First-principles data

PbSO3 (lead sulfite) in Pnma, (001) slab, 13.5 Å film by GGA-PBEsol => nearest-neighbor distance averaged over all atoms 1.735 Å, slab thickness between the outermost nuclei 13.02 Å, shortest nearest-neighbor distance 1.507 Å
ordered MoS0.75Te1.25 in Pm, free-standing 2D crystal, 1 layer by PBE+D3(BJ) => nearest-neighbor distance averaged over all atoms 2.564 Å, geometric thickness (center to center of the outermost atoms) 10.46 Å, cell parameter a 3.331 Å, unit cell dimension b 6.057 Å
(100)-oriented theta-alumina surface, 5.7 Å film by LDA => nearest-neighbor distance averaged over all atoms 1.777 Å, slab thickness between the outermost nuclei 3.869 Å, shortest nearest-neighbor distance 1.759 Å
(11-20)-oriented NbHfN2 surface in P-6m2, 7.6 Å film by GGA-PBE => nearest-neighbor distance averaged over all atoms 2.126 Å, slab thickness between the outermost nuclei 6.071 Å, shortest nearest-neighbor distance 2.024 Å
ZrHf2S6 in P-31m, free-standing 2D crystal, 2 layers by PBE+D3(BJ) => nearest-neighbor distance averaged over all atoms 2.541 Å, geometric thickness (center to center of the outermost atoms) 8.690 Å, average spacing between adjacent layers 5.775 Å
(100)-oriented β-gallium oxide surface in C2/m, 12.1 Å film by GGA-PBE => nearest-neighbor distance averaged over all atoms 1.889 Å, slab thickness between the outermost nuclei 10.22 Å, shortest nearest-neighbor distance 1.852 Å
(100)-oriented NiTiGeSi surface in Pmn2_1, 3.8 Å film by r²SCAN => nearest-neighbor distance averaged over all atoms 2.403 Å, slab thickness between the outermost nuclei 2.426 Å, shortest nearest-neighbor distance 2.322 Å
Mo3Ag2 in C2/m, (100) surface, 20.4 Å film by r²SCAN => nearest-neighbor distance averaged over all atoms 2.558 Å, slab thickness between the outermost nuclei 18.31 Å, shortest nearest-neighbor distance 2.379 Å
Ge2Sb4Se3Te5 in Cm, free-standing 2D crystal, 2 layers by r2SCAN+rVV10 => nearest-neighbor distance averaged over all atoms 2.887 Å, geometric thickness (center to center of the outermost atoms) 24.82 Å, average spacing between adjacent layers 13.86 Å
IrRh3As4I4, sheet by GGA-PBEsol => nearest-neighbor distance averaged over all atoms 2.536 Å, geometric thickness (center to center of the outermost atoms) 2.840 Å, cell parameter a 7.549 Å, avg. distance from Rh to its 3 NNs 2.410 Å, avg. distance from Ir to its 3 NNs 2.405 Å
(100)-oriented AlCu3 surface in Pmmn, 4.2 Å film by GGA-PBE => nearest-neighbor distance averaged over all atoms 2.600 Å, slab thickness between the outermost nuclei 2.196 Å, shortest nearest-neighbor distance 2.595 Å
(11-20)-oriented ordered In0.2Ga0.8Sb surface in R3m, 6.6 Å film by GGA-PBEsol => nearest-neighbor distance averaged over all atoms 2.665 Å, slab thickness between the outermost nuclei 5.234 Å, shortest nearest-neighbor distance 2.631 Å
CoNiSbI in P3m1, (11-20) surface, 7.8 Å film by GGA-PBEsol => nearest-neighbor distance averaged over all atoms 2.477 Å, slab thickness between the outermost nuclei 6.286 Å, shortest nearest-neighbor distance 2.415 Å
AlPt, (110)-oriented film, about 13 Å thick, with Ge for the outermost Al by GGA-PBEsol => nearest-neighbor distance averaged over all atoms 2.602 Å, geometric thickness (center to center of the outermost atoms) 11.34 Å, substituent–host nearest-neighbor distance in the film 2.681 Å
(0001)-oriented TaSi surface in P6_3/mmc, 14.8 Å film by LDA => nearest-neighbor distance averaged over all atoms 2.443 Å, slab thickness between the outermost nuclei 13.16 Å, shortest nearest-neighbor distance 2.417 Å
(110)-oriented IrCoHfSi2 surface in Cmme, 4.8 Å film by GGA-PBEsol => nearest-neighbor distance averaged over all atoms 2.341 Å, slab thickness between the outermost nuclei 3.887 Å, shortest nearest-neighbor distance 2.229 Å